Calculated properties

| Compound | Symmetry | System | Method | Remark | Result |
|---|---|---|---|---|---|
| atomic F adsorbed on graphite(0001) | - | 0.77 adsorbates per nm² | r²SCAN+rVV10 | not checked against measurements | adsorbate binding energy E_b (more negative = stronger binding) -1.55 eV; E_ads (vs. ½ F₂) -0.69 eV |
| (1̄11) facet of monoclinic ZrO₂ hydroxylated to 4.5 bridging OH sites per nm² | - | band of the rock of CH3 bonded to Si (the highest in wavenumber of 3 such; 3 modes per cell) at the reacting site after the step O-H* + SiMe3(NMe2) → O-SiMe3* + HNMe2, lateral cell size 1.3 nm² | rev-vdW-DF2 | not checked against measurements; the product may have lower forms | I_IR per cell (E ⊥ surface) 16 km/mol |
| (2×1)-reconstructed Si(100) surface with one Si–OH and one Si–H per dimer, all Si–OH on the same side of the row | - | O atom (in a molecule with no bond to the surface; bonded to C; accepting an H bond from O) of intact adsorbed HCOOH, adsorbate coverage of 0.85 per nm² | HSE06 ΔSCF on r²SCAN+rVV10 geometries | not checked against measurements; at best metastable, as a reacted form is lower; less sure, as electrons probably drifted into a level that the hole pulls down | ΔE_B(O 1s) relative to C-bonded O in HCOOH gas -1.93 eV |
| (101̄4)[12̄10] STGB in hcp Ti | - | - | RPBE | the same calculation in r2SCAN missed its lab check; may depend on the cell's size | GBE (grain boundary energy) 0.710 J m⁻² |
| HfO₂ (Pbcn, SG 60) with magnesium at 3.12% of cation sites, charge neutrality being kept by oxygen vacancies at 1.56% of oxygen sites | - | -1% biaxial strain relative to the polar phase's (001) plane, lowest-energy orientation for this phase, one Hf₃₁MgO₆₃ SQS cell | r²SCAN+rVV10 | - | effective coordination number of Mg 4.9; average bond distance of Mg to its bonded neighbors 2.033 Å; effective coordination number of Hf 5.8; average bond distance of Hf to its bonded neighbors 2.078 Å; effective coordination number of O 2.9; average bond distance of O to its bonded neighbors 2.078 Å |
| amorphous HfO₂ surface with an OH density of 6.7 nm⁻² | - | reaction [C11H19O2]* + HfCp(NMe2)3 → NMe2* + [C11H19O2]Hf(C5H5)(NMe2)2* (HfCp(NMe2)3 = (cyclopentadienyl)tris(dimethylamido)hafnium) at a full inhibitor layer of 2,2,6,6-tetramethyl-3,5-heptanedione (enol) (bound by Hthd + OH* → C11H19O2* + H2O; 1.7 per nm²), less one molecule per cell,, in-plane cell area 1.19 nm², pressure of the gas 10 Pa | transition-state theory on optB88-vdW//r²SCAN+rVV10 | not checked against measurements; from a constrained structure, not a true saddle; one patch of a glass that a learned potential made; with estimated vibrations | common logarithm of the forward reaction rate coefficient (per second, from the adsorbed state) at 250 °C -14.9 |
| amorphous WO3 with 4.1 OH per nm² (a model of tungsten's native oxide) | - | reaction Ru(dmbd)(CO)3 → Ru(dmbd)(CO)2* + CO (Ru(dmbd)(CO)3 = tricarbonyl(2,3-dimethylbutadiene)ruthenium), 1.46 nm² cell | optB88-vdW//r²SCAN+rVV10 | not checked against measurements; one patch of a glass that a learned potential made | reaction energy from the separated reactants to the adsorbed products 0.47 eV; reaction energy to the fully separated products, referenced to the separated reactants 0.64 eV; desorption energy E_des of the gas-phase product 0.17 eV |
| lutetium germanide (LuGe₂) | Cmcm | single-crystalline, specularity parameter p = 0, average over crystal orientations | PBEsol + a Boltzmann size-effect model | not checked against measurements; its bulk resistivity comes from a calculation that missed its lab check | film resistivity ρ at t = 5 nm, T = 295 K 34.0 μΩ-cm; film resistivity ρ at t = 10 nm, T = 295 K 27.1 μΩ-cm; film resistivity ρ at t = 20 nm, T = 295 K 23.5 μΩ-cm; film resistivity ρ at t = 50 nm, T = 295 K 21.4 μΩ-cm |
| the reaction CH2C(O)CHCC(C)CC* + O* → CHC(O)CHCC(C)CC* + OH* on Ru(10-11) | - | - | optB88-vdW//rev-vdW-DF2 | the same calculation in rev-vdW-DF2 missed its lab check | energy barrier measured from the isolated adsorbed reactants 1.25 eV |
| reaction Mn(OH)(g) → Mn(g) + OH(g) | - | - | CCSD(T)//ωB97X-D3(BJ) | not checked against measurements | 0 K bond dissociation energy 3.35 eV |
| B-tantala | - | point defect Na_{Ta}, chemical potentials referenced to the elemental phases | r²SCAN with HSE06 band edges | not checked against measurements | defect formation energy at mid-gap 8.93 eV; preferred defect charge q with the electron chemical potential at mid-gap -4 e |
| amorphous Si3N4 with 4.3 NH2 and 4.3 NH per nm² | - | HfCl4 adsorbed on a full inhibitor layer of acetylacetone (enol) (bound by Hacac + NH2* → C5H7O2* + NH3; 3.4 per nm²), 1.16 nm² cell | rev-vdW-DF2//r²SCAN+rVV10 | not checked against measurements; one patch of a glass that a learned potential made; the slab has a lower form | energy change on adsorption of the intact molecule (negative if bound) -1.29 eV |
| bare Cu(111) | - | C atom (bonded to N, and to 3 Cu of the surface) of intact adsorbed CN, coverage 1.14 per nm² | r²SCAN+rVV10 | - | bond length d(C-N) 1.18 Å; minimum C–Cu bond distance to the substrate 2.03 Å; C-Cu bond length to surface (max) 2.10 Å; height relative to the topmost heavy atom of the surface before adsorption 1.5 Å |
| the gas-phase protolysis WCl6 + (CH3)2NNH2 → W(CH3N(CH3)NH)Cl5 + HCl | - | - | ωB97X-D3(BJ) | - | r(W–Cl) of the reacting bond in the first reactant 2.27 Å; first-reactant Mayer bond order for the W–Cl bond that undergoes reaction 1.17; Hirshfeld atomic charge on tungsten in reactant 1 0.57 e; length of the reacting H–N bond in the second reactant 1.01 Å; MBO(H–N) for the reacting bond in the second reactant 0.99 |
| thermal ALD of iridium on the Ir(211) surface by sequential pulsing of (methylcyclopentadienyl)(1,5-cyclooctadiene)iridium(I) and CH₃OH | - | doses: 10 Pa for 2 s then 100 Pa for 10 s, with 5 s purges, cod: 1,5-cyclooctadiene | a mean-field microkinetic model on RPBE//rev-vdW-DF2 (worse than guessing on published processes) | this model missed its lab check; every site acts as a step edge in the model; the precursor already loosens a ligand as it lands; the model has no sink for the precursor's carbon, so any that stays limits growth; no growth of Ir, with solid C favoured; that may be false, as this functional puts deposition too far uphill | net number of Ir atoms deposited per unit area per cycle at 100 °C 0.00 atoms/nm²; net number of Ir atoms deposited per unit area per cycle at 200 °C 0.00 atoms/nm²; net number of Ir atoms deposited per unit area per cycle at 300 °C 0.00 atoms/nm²; net number of Ir atoms deposited per unit area per cycle at 400 °C 0.00 atoms/nm² |
| gaseous Zr(NEt2)2 | - | name: bis(diethylamido)zirconium | ωB97M-V//ωB97X-D3(BJ) | not checked against measurements; a ground state's spin is unsure; spin-contaminated | adiabatic IE with rearrangement upon ionization 5.01 eV; vertical electron affinity (VEA) 0.19 eV; adiabatic electron affinity (AEA) 0.35 eV |
| reaction Mo(OH)* + H* → Mo* + H2O* on Mo/Si-terminated tetragonal MoSi2(110) | - | - | RPBE//rev-vdW-DF2 | the saddle is only one stage's, and another may be higher; DFT didn't follow the whole path | energy barrier measured from the isolated adsorbed reactants 1.57 eV |
| SiMe3(NMe2) adsorbed on amorphous SiO2 with 4.1 F per nm² | - | associative (non-dissociative) adsorption at 0.69 nm⁻² | r²SCAN+rVV10 | one small patch, and a learned potential made the glass; the surface is metastable, as it has a lower form | deformation energy of the surface 0.02 eV; molecular deformation energy on adsorption 0.03 eV; adsorbate-surface interaction energy relative to the deformed fragments -0.71 eV; nonlocal vdW term of the adsorption energy -0.50 eV |
| a stack of α-In2Se3 (fourfold side down), α-In2Se3 (fourfold side down) and α-In2Se3 (fourfold side up) (bottom to top) in AbBcA BcCaB CbAaC stacking | - | sites lettered from the bottom, anions in capitals | optB86b-vdW | not checked against measurements; rough, as the gap is nearly or fully closed | mean on-site electrostatic potential of layer 2 with respect to that of layer 1 (layers labeled from the bottom) -804.9 mV; mean on-site electrostatic potential of layer 3 with respect to that of layer 2 (layers labeled from the bottom) 102.4 mV |
| amorphous In₂O₃ | - | In atom (bonded to 6 O; 3.58 Å from the defect) at interstitial H (charge -1; as H on metal; nearest metals In at 1.9 Å, In at 2.0 Å, In at 2.8 Å, In at 2.8 Å and In at 3.3 Å) | LAK on r²SCAN geometries | such values missed their lab check, which had only other elements; a learned potential made the glass; usually not the lowest form at this charge | ¹¹⁵In NMR quadrupolar coupling parameter C_Q 244 MHz |
| non-crystalline Ga-Zn oxide of metal composition Ga:Zn = 2:1 | - | Ga atom (bonded to 4 O; 3.33 Å from the defect) at an O vacancy holding one H (charge -1; as H on metal; the missing O was bonded to 2 Ga and 1 Zn; nearest metals Ga at 1.4 Å, Zn at 1.5 Å, Ga at 2.1 Å, Zn at 3.1 Å and Ga at 3.3 Å) | DFT (r2SCAN) | not checked against measurements; a learned potential made the glass; metals trap two of the electrons, and in HSE06 such forms are almost never as stable as charge +1; without the cell's charged background, about 0.2 eV higher per unit of positive charge; with the core hole its sign may differ | initial-state contribution to the Ga 1s binding energy shift from the average over Ga atoms in the defect-free film 0.16 eV; initial-state ΔBE(Ga 1s) vs. the same atom without the defect -0.20 eV |
| polar orthorhombic ZrO₂ whose cation sites are 6.25% Al and 3.12% Ce, with 1.56% of the O sites vacant to compensate | - | zero external stress, one special quasi-random Zr₂₉Al₂CeO₆₃ cell, domain-wall-free switching with interchange of the spacer and polar layers | r²SCAN+rVV10 | - | volume per cation at the transition state 33.89 Å3; computed E_g (at the transition state) 2.0 eV |
| CH₃NC–TiSi₂(131) adsorption system (Strukturbericht C54 substrate, Si/Ti termination, Miller indices in the a < b < c setting) | - | - | rev-vdW-DF2 | this method missed its lab check | ΔE_f (vs. CH₄(g), NH₃(g), H₂(g)) 1.92 eV |
| fragmentation of adsorbed Al(C₂H₅)(CH₃) into Al(C₂H₅) and CH₃ adspecies on Al-terminated Al₃Ti(110) | - | - | optB88-vdW//rev-vdW-DF2 | this method puts whole depositions too far uphill | energy change of the surface reaction, each species adsorbed on its own 0.08 eV |
| InP(100)-(2×2), ending in P dimers with one H each | - | etch step *In + *PH2 + HF(g) → *In-F + PH3(g) (HF turning PH2 into PH3; once the site has reacted with 1 HF), lateral cell area of 1.39 nm² | transition-state theory on r²SCAN+rVV10 | not checked against measurements; a spin crossing wasn't calculated; the products lie above the transition state | log10(rate/s⁻¹) per free site, from the gas at 1 Torr and 25 °C 4.6; log10(rate/s⁻¹) per free site, from the gas at 1 Torr and 250 °C 3.7; log10(rate/s⁻¹) per free site, from the gas at 1 Torr and 600 °C 3.2; log10 k_ads→TS (s⁻¹) at 25 °C, adsorbed state as reactant 5.3; log10 k_ads→TS (s⁻¹) at 250 °C, adsorbed state as reactant 8.1; log10 k_ads→TS (s⁻¹) at 600 °C, adsorbed state as reactant 9.6 |
| amorphous indium gallium zinc oxide with an atomic ratio of In:Ga:Zn = 4:2:3 | - | Zn atom (bonded to 4 O; 2.54 Å from the defect) at an O vacancy holding two H (charge +2; as one H on metal and a hydroxyl; the missing O was bonded to 2 In and 2 Ga; nearest metals Ga at 1.8 Å, Ga at 2.2 Å, In at 2.4 Å, In at 2.5 Å and Zn at 3.5 Å) | DFT (r2SCAN) | not checked against measurements; a learned potential made the glass; without the cell's charged background, about 0.2 eV higher per unit of positive charge; with the core hole its sign may differ | initial-state contribution to the Zn 1s binding energy shift from the average over Zn atoms in the defect-free film 0.47 eV; initial-state ΔBE(Zn 1s) vs. the same atom without the defect 0.52 eV |
| low-density a-InGaZnO₄ (ρ = 5.24 g/cm³) | - | In atom (bonded to 6 O; to 5 O without the defect; 3.69 Å from the defect) at interstitial H (charge -1; as a hydroxyl; nearest metals Ga at 2.5 Å, In at 2.6 Å, In at 2.8 Å, In at 2.8 Å and In at 3.1 Å) | LAK on r²SCAN geometries | such values missed their lab check, which had only other elements; a learned potential made the glass; metals trap two of the electrons, and in HSE06 such forms are almost never as stable as charge +1 | ¹¹⁵In NMR quadrupolar coupling parameter C_Q -196 MHz |
| adsorbate-free Rh(111) | - | C atom (bonded to H and 2 C, and to Rh of the surface; one of 3 alike) of intact adsorbed pyridine, adsorbate coverage of 1.01 per nm² | r²SCAN ΔSCF on r²SCAN+rVV10 geometries | not checked against measurements | core-level C 1s binding-energy shift (relative to C bonded to H and 2 C in gaseous pyridine, 1.39 and 1.39 Å from its heavy neighbours, after adding the adsorbate-free surface's work function) -1.40 eV; initial-state part of the C 1s shift (relative to C bonded to H and 2 C in gaseous pyridine, 1.39 and 1.39 Å from its heavy neighbours, after adding the adsorbate-free surface's work function) 1.55 eV; final-state (screening) part of the C 1s shift (relative to C bonded to H and 2 C in gaseous pyridine, 1.39 and 1.39 Å from its heavy neighbours, after adding the adsorbate-free surface's work function) -2.95 eV |
| aqueous [SiO(C6H4O2)(OH)2]²⁻ | - | tetrahedral, singlet, ligand bound by 1 phenolic O; ligand, in any protonation state: catecholate | ωB97M-V/SMD//B3LYP-D4 with no outer waters | - | orbital energy of the HOMO -7.326 eV; LUMO energy (may be a diffuse state) 0.943 eV; continuum solvation energy -833.0 kJ mol⁻¹; dipole moment about the center of mass 14.10 D |
| undercoordinated Si atom with three Si neighbours near the interface of an Al-doped HfO₂/SiO₂ stack on Si(001) | - | d = 0.7 Å into Si, interface 1: upper Si(001)/SiO₂ | hybrid DFT (HSE06) | one site in one model | net spin moment, q = -1 0.00 μ_B; minimum bond length at the Si atom (Si–Si bond), charge state -1 2.354 Å; IAO charge of the Si atom, charge state -1 -0.33 e |
| Hf₀.₅Zr₀.₅O₂ with the monoclinic P21/c structure, Ni acceptors on 9.38% of the cation sublattice, O-site vacancies (4.69%) providing charge compensation | - | zero stress, one Zr₁₅Hf₁₄Ni₃O₆₁ special quasirandom structure (SQS) | hybrid DFT (HSE06) | not checked against measurements | shortest edge length of the pseudo-cubic unit cell 5.147 Å; middle pseudocubic lattice parameter 5.159 Å; longest pseudocubic axis 5.308 Å |
| reaction Ni(cyclo[CCHCHCHCH])(Cp)* → Ni(Cp)* + cyclo[CCHCHCHCH]* on Ni/Si-terminated NiSi(111) | - | - | RPBE//rev-vdW-DF2 | this method puts whole depositions too far uphill | energy change of the surface reaction, each species adsorbed on its own -0.65 eV |